With detailed balance with unit sticking on optB88-vdW//rev-vdW-DF2, we obtain for atomic F adsorbed on Si-terminated MnP-type RhSi(011) (axes b < a < c) (remark: the same calculation in rev-vdW-DF2 missed its lab check on binding energies) a log10(k_d/s⁻¹) for desorption at 200 °C of -43.3, a log10(k_d/s⁻¹) for desorption at 300 °C of -33.2 and a log10(k_d/s⁻¹) for desorption at 400 °C of -26.1.
Calculations on a C atom (in C4H4S; bonded to H and 2 C, and to Mo of the surface; C-C 1.43 Å, C-surface Mo 2.59 Å) of reacted thiophene (rearranged) on clean Mo(110) surface (coverage = 0.89/nm2) with r²SCAN ΔSCF on r²SCAN+rVV10 geometries (remark: not checked against measurements; other products may be lower) yield a core-level C 1s binding-energy shift (relative to C bonded to H and 2 C in gaseous thiophene, after adding the adsorbate-free surface's work function) of -1.26 eV, an initial-state part of the C 1s shift (relative to C bonded to H and 2 C in gaseous thiophene, after adding the adsorbate-free surface's work function) of 1.82 eV and a final-state (screening) part of the C 1s shift (relative to C bonded to H and 2 C in gaseous thiophene, after adding the adsorbate-free surface's work function) of -3.08 eV.
With r²SCAN+rVV10, we obtain for the reaction N(surface) + 3/2 Br2(g) → 3 Br(surface) + 1/2 N2(g) on initially bare AlN(10-10) after substitution of 2.2 N per nm², each by 3 Br (in-plane supercell area: 0.93 nm2) (remark: not checked against measurements) a mean ΔE_rxn from zero up to this coverage of -5.51 eV.
Calculations on the reaction aniline → NHPh* + H* (by N-H scission, opening one of the surface's Si-N bonds) on amorphous Si2N2O (1.7 NH2/nm², 3.4 OH/nm², 3.4 NH/nm²) (1.18 nm² periodic slab model) with rev-vdW-DF2//r²SCAN+rVV10 (remark: not checked against measurements; its edge-sharing tetrahedra may be unusually reactive; one patch of a glass that a learned potential made; the slab has a lower form) yield a reaction energy from the separated reactants to the adsorbed products of -0.67 eV.
Calculations on wurtzite Al0.75Sc0.25N with Mg on 2.08% of the cation sites and Zr on 2.08% of the cation sites (stress-free, one quasi-random Al34Sc12ZrMgN48 cell) with r²SCAN+rVV10 yield an average QTAIM atomic charge of Al of 2.49 e, an average QTAIM atomic charge of Sc of 1.89 e, an average QTAIM atomic charge of Mg of 1.69 e, an average QTAIM atomic charge of Zr of 2.32 e and an average QTAIM atomic charge of N of -2.32 e.
Calculations on an O atom (bonded to 2 In and 2 Zn at 1.94 to 2.33 Å) in a-InZnO (In:Zn = 2:1) (no defects, quench #1) with r²SCAN with semicore states (remark: such values missed their lab check; a learned potential made the glass) yield a C_Q(¹⁷O) of 2.51 MHz.
With rev-vdW-DF2, we obtain for C6H6 adlayer on the Al-terminated Al3Ti (110) facet (periodic surface cell of 1.87 square nanometres) (remark: not checked against measurements; at best metastable in rev-vdW-DF2; a forced packing, past saturation) a coverage-averaged adsorption energy at 4.3/nm², per adsorbate, negative when stable of 1.01 eV.
With rev-vdW-DF2//r²SCAN+rVV10, we obtain for SiHMe3 adsorbed on bare β-Ga2O3(010) (coverage 0.73 per nm², reacted: split into SiC3H9 (on O) and H (on Ga), 1 Si-H bond opened) (remark: not checked against measurements; the surface is metastable, as it has a lower form; other products may be lower) a ΔE_ads, reactive, from the gas phase (exothermic < 0) of -2.89 eV.
With DFT-r2SCAN, we obtain for wurtzite Al0.75Sc0.25N with 8.33% In on the cation sublattice (fully relaxed, one Al32Sc12In4N48 SQS, uniform switching through the layered hexagonal (P6_3/mmc) structure) (remark: not checked against measurements) a polarisation switching barrier of 160.0 meV per formula unit, a reaction energy of polarization switching, E_final − E_initial, without dopant rearrangement of 9.5 meV per formula unit and a c-axis spontaneous polarization, half the polarization change on switching of 117.1 μC/cm2.
Calculations on polar orthorhombic (Pca21) HfO2 with Y on 6.25% of the cation sites and Ta on 6.25% of the cation sites (stress-free, single Hf28Y2Ta2O64 special quasirandom structure, collective polarization reversal through the nonpolar tetragonal intermediate) with DFT (LDA) (remark: not checked against measurements) yield a polarisation switching barrier of 64.3 meV per formula unit, a reaction energy of polarization switching, E_final − E_initial, without dopant rearrangement of -3.4 meV per formula unit and a c-axis spontaneous polarization, half the polarization change on switching of 56.3 μC/cm2.
Calculations on a C atom (bonded to 3 H and C; C-C 1.53 Å; one of 2 alike) of intact adsorbed AlEt3 on CoSi2(111) without adsorbates, its outer trilayer consisting of one Co plane between two Si planes (coverage = 0.91/nm2) with RPBE ΔSCF on r²SCAN+rVV10 geometries (remark: its lab check passed, but had no case like this; at best metastable, as a reacted form is lower) yield a BE(C 1s) relative to the Fermi edge with single-line experimental calibration of 283.99 eV.
With r²SCAN + Boltzmann transport with a constant mean free path, we obtain for hexagonal Zr5Sb3As [P63/mcm] (r2SCAN-optimized geometry) (remark: this method missed its lab check; a component's sign depends on the scattering that is assumed) an ordinary R_H at 295 K (H ∥ a, low-field limit, negative if electron-like) of -5.51 ×10⁻¹⁰ m³/C, a R_H (ordinary, B → 0, B ∥ c, T = 295 K, negative if electron-like) of 1.17 ×10⁻¹⁰ m³/C and a direction-averaged initial slope dρ_H/dB of the ordinary Hall resistivity at 295 K (negative if electron-like) of -3.29 ×10⁻¹⁰ m³/C.
Calculations on an O atom (bonded to 2 In and 1 Ga at 1.86 to 2.21 Å) in low-density amorphous structure of InGaZnO4 at 4.75 grams per cubic centimetre (no defects, quench #8) with r²SCAN with semicore states (remark: such values missed their lab check; a learned potential made the glass) yield a C_Q(¹⁷O) of 5.03 MHz.
Calculations on one impact of a neutral 14 eV Ar atom on (0001) face of graphite (projectile launched 45° from the normal, aimed to miss one top-layer carbon atom by 1.90 Å and another by 0.92 Å, 0 K substrate) with r²SCAN molecular dynamics (remark: one trajectory, not a mean) yield a kinetic energy of all atoms neither sputtered nor reflected at the end of the run (174 fs) of 4.46 eV, a rise in the system's potential energy when the run ends at 174 fs of 2.20 eV and a final energy loss to the surrounding solid through damping after 174 fs of 1.40 eV.
With DFT-r2SCAN, we obtain for an In atom (neighbours O at 2.11, 2.13, 2.14, 2.21 and 2.27 Å; nearest metal Ga at 3.29 Å; 4.88 Å from the defect) at an O vacancy (charge +1; the missing O was bonded to 4 In; nearest metals In at 1.9 Å, In at 2.3 Å, In at 2.5 Å, In at 2.7 Å and In at 3.6 Å) in non-crystalline In–Ga–Zn oxide with [In]:[Ga]:[Zn] = 2:1:1 (remark: not checked against measurements; a learned potential made the glass; this method's Ga and In couplings were 30 to 70% too small in two measured radicals; the isotropic part lacks core polarization; this form is never the stable one in HSE06) a Fermi contact term for ¹¹⁵In of 75.5 MHz, an A_min(¹¹⁵In) (hyperfine principal value of smallest magnitude) of 73.8 MHz, a principal value of A(¹¹⁵In) with the second-largest magnitude of 74.0 MHz and an A_max(¹¹⁵In) (hyperfine principal value of largest magnitude) of 78.8 MHz.
With rev-vdW-DF2, we obtain for the reaction Si2H6* → SiH3SiH2* + H* on Si-terminated TaSi2(10-12) (remark: this method missed its lab check; it probably has a faster way to split; the saddle is mainly another motion than the bond's breaking; further bonds break past the saddle) a TS energy vs. gas-phase reactant of -1.24 eV.
Calculations on the reaction Al(iPr-amd)(CH3)2* → Al(iPr-amd)(CH3)* + CH3* on Cu(111) (iPr-amd: N,N'-diisopropylacetamidinate) with rev-vdW-DF2 (remark: this method missed its lab check) yield a forward activation barrier from the adsorbed reactant of 0.71 eV and a TS energy vs. gas-phase reactant of -0.23 eV.
With transition-state theory on r²SCAN+rVV10, we obtain for MoO2Cl2 adsorbed on a full inhibitor layer of aniline (bound by aniline → C6H6N* + ½ H2; 2.0 per nm²), less one molecule per cell, on clean Co(0001) surface (1.47 nm² periodic slab model) (remark: not checked against measurements; with estimated vibrations) an Arrhenius activation energy for molecular desorption (400 °C) of 2.82 eV, a log10 of the pre-exponential for desorption of the adsorbed molecule without reaction, in s⁻¹, at 400 °C of 17.2, a decadic logarithm of the molecular desorption rate constant in s⁻¹ at 250 °C of -10.0, a decadic logarithm of the molecular desorption rate constant in s⁻¹ at 400 °C of -3.9 and a decadic logarithm of the molecular desorption rate constant in s⁻¹ at 550 °C of -0.1.
With ωB97M-V/SMD//B3LYP-D4, we obtain for the aqueous-phase F⁻ attack that cleaves the Si–N bond of the SiN_x model cluster SiF3-N(SiH3)2 (1 M etchant, 3 more waters treated explicitly, associative channel) (remark: this method missed its lab check) a ΔE_el(separated reactants → reactant complex) of -24.9 kJ/mol, an E_el(INT1, adduct) − E_el(separated reactants) of -109.0 kJ/mol, an electronic energy at the second saddle point (forming Si···O bond) with the separated reactants taken as zero of -87.8 kJ/mol, a relative electronic energy of the second intermediate (adduct, separated reactants set to zero) of -104.0 kJ/mol, a relative electronic energy of TS3 (transfer of 3 H, separated reactants = 0) of -49.0 kJ/mol and a ΔE(IM3, adduct) relative to separated reactants of -119.8 kJ/mol.
With rev-vdW-DF2, we obtain for Zn(C2H5)* + IrF6* → Zn(C2H5)F* + IrF5* on Ir(111) a length of the breaking Ir-F bond in the transition state of 2.57 Å, a Zn-F bond length in the transition state (forming bond) of 1.92 Å, a modulus of the imaginary harmonic frequency of the transition structure on a rigid slab of 151 cm^-1, a transition-state net Bader charge of the adsorbate of -0.86 e and a zero-point energy correction to the forward activation energy of -0.05 eV.
Calculations on a surface Hf atom (bonded to 6 O, and to S of the adsorbate; 3.3 Å below the adsorbate-free surface's top heavy atom) beside intact adsorbed EtSH on OH-terminated amorphous HfO2 (6.7 OH nm⁻²) (coverage = 0.84/nm2) with HSE06 ΔSCF on r²SCAN+rVV10 geometries (remark: its lab check passed, but had no case like this; one small patch, and a learned potential made the glass; less sure for a transition metal in a compound) yield an E_B(Hf 4f7/2) − E_B(substrate Hf 4f7/2) of 0.23 eV.
Calculations on the reaction O-H* + AlCl3 → O-AlCl2* + HCl (first ligand exchange) on 2×1-reconstructed silicon (100) surface with each dimer capped by one OH and one H, every OH at the same end along the row (computational cell spanning 1.18 nm^2) with HSE06-D3(BJ)//r²SCAN+rVV10 with a ωB97M-V cluster correction (remark: r2SCAN+rVV10 missed its lab check on barriers) yield an activation energy from the adsorbed state of 1.02 eV, a relative energy of the TS (separated reactants = 0) of -1.06 eV and a transition-state energy relative to the adsorbed products of 0.60 eV.
With RPBE on rescaled rev-vdW-DF2 geometries, we obtain for an interstitial C atom beneath the Rh(111) surface (1.8 C/nm², most stable site at depth ≤ 2.15 Å) (remark: the same calculation in rev-vdW-DF2 missed its lab check on pure metals) a C absorption energy relative to CH4(g) − 2 H2(g) (negative if exothermic) of 1.95 eV and an energy with respect to surface-adsorbed C of 0.28 eV.
With DFT-PBEsol, we obtain for TiO2 in its rutile form ((001) film, +2% epitaxial strain, I-4 structure) (remark: not checked against measurements) a strain energy relative to the unstrained cell of 23.4 meV per formula unit and a mean in-plane stress σ_∥ (tension positive) of 5.6 GPa.
With optB88-vdW//rev-vdW-DF2, we obtain for an adlayer of PF3 on Si-terminated NiSi2(111) (1.15 nm² cell) (remark: not checked against measurements; at best metastable in rev-vdW-DF2) a coverage-averaged adsorption energy at 0.9/nm², per adsorbate, negative when stable of -0.03 eV.
Calculations on the gas-phase dissociative electron attachment e⁻ + WCl5(NH2) → WCl5⁻ + NH2 with ωB97M-V//ωB97X-D3(BJ) (remark: not checked against measurements; far from the other functionals) yield a thermodynamic threshold energy at 0 K of -1.48 eV.
Calculations on the reactant complex of the gas-phase ligand exchange Pt(acac)2 + Zn(C2H5)2 → Pt(C2H5)(acac) + Zn(C2H5)(acac) (singlet; acac: acetylacetonate) with ωB97X-D3(BJ) yield a Zn-O bond distance (bond that forms during the reaction) of 2.42 Å and a Mayer bond order of the Zn–O bond formed in the reaction of 0.06.
Calculations on Al at the Zn position in wurtzite ZnO (charge state +1) with DFT-PBEsol yield a smallest eigenvalue of the on-site force-constant matrix of Al of 22.3 eV/Å², an on-site force constant of Al along the intermediate principal axis of 23.4 eV/Å² and an Al self-force constant along the stiffest principal axis of 23.4 eV/Å².
Calculations on the encounter complex for gas-phase conversion of MoO2Cl2 and AlH3 into MoH(O)2Cl and AlH2Cl by ligand exchange (spin singlet) with r²SCAN-D4//ωB97X-D3(BJ) (remark: not checked against measurements) yield a H − H(separated reactants) at 298 K of -119.6 kJ/mol.
With rev-vdW-DF2, we obtain for surface-bound CH2 on (001)-oriented, Mo/N-terminated beta-phase Mo2N (remark: this method missed its lab check) an energy of formation from CH4(g) and H2(g) of 0.44 eV.
With r²SCAN+rVV10, we obtain for the reaction SiMe3(NMe2) → C5H14NSi* + H* (by C-H scission; SiMe3(NMe2) = (dimethylamino)trimethylsilane) on disordered RuO2 adlayer on Ru(0001) with surface OH coverage of 3.8 per nm² (model of native RuOx on Ru) (1.57 nm² periodic slab model) (remark: one patch of a glass that a learned potential made) a q_Bader of the reacting C atom at the transition state of 0.32 e and a q_Bader of the reacting H atom at the transition state of 0.37 e.
With B3LYP-D4/C-PCM with no outer waters, we obtain for the monocation [Ga(C4H5NO4)(H2O)3]⁺ in water solution (octahedral, singlet, ligand bound by 1 amine N and 2 carboxyl O; ligand, in any protonation state: iminodiacetate) a shortest Ga–O bond distance to the ligand's carboxyl O of 1.945 Å, a longest bonded Ga–O(carboxy) distance of 1.951 Å, a distance from the Ga center to the coordinated amine nitrogen of 2.073 Å, a shortest bond distance between gallium and an aqua ligand of 2.011 Å and a longest Ga–OH2 bond length of 2.057 Å.